Computed values

formula, symmetry, theory, computed band gap [eV]
Cu2InSe3, Cc, r2SCAN meta-GGA, 0.00